Q: What does r²SCAN+U give for a (11-1) slab of NbCuO<sub>3</sub> [C2/m]?
A: The ionization potential is 5.82 eV.